DFT results

When Mg5Cd24SnSe30 [C2] is calculated with HSEsol, the volume is 27.8 Å3/atom.

We ran r2SCAN+rVV10 on Hf₃KO₂N₂ [No. 166] and found that its volume is 12.6 Å3/atom.

We ran r²SCAN on CoKB₃O₆ [No. 20] and found that its volume is 14.5 Å3/atom.

When RbCu2PaS4 [Ama2] is calculated with r²SCAN, the volume is 27.1 Å3/atom.

We ran DFT-LDA on Al₂BaAs₂ [No. 194] and found that its volume is 25.2 Å3/atom.

We ran r²SCAN on CaV2O6 [Pbcn] and found that its volume is 11.3 Å3/atom.

We ran r²SCAN on ZnMgO₂ [No. 156] and found that its volume is 11.8 Å3/atom.

We ran HSE on Sn₂TiO₄ [No. 135] and found that its volume is 15.4 Å3/atom.

When Ga₂ZnTi [No. 51] is calculated with r²SCAN, the volume is 14.8 Å3/atom.

When Ni₃GeSbAs [No. 63] is calculated with r²SCAN, the volume is 14.9 Å3/atom.

We ran r²SCAN on ScBO [No. 164] and found that its volume is 12.3 Å3/atom.

When SbTeSe₄ [No. 10] is calculated with r2SCAN+D4, the volume is 27.2 Å3/atom.

When Li₅W₃O₁₂H [No. 2] is calculated with r²SCAN, the volume is 13.4 Å3/atom.

When ZnBaSe₂ [No. 62] is calculated with r²SCAN, the volume is 28.3 Å3/atom.

When Ac₄GeSe₃ [No. 139] is calculated with r²SCAN, the volume is 32.6 Å3/atom.

We ran r²SCAN on Zr₂₀ThLu₆C₂₆ [No. 225] and found that its volume is 13.8 Å3/atom.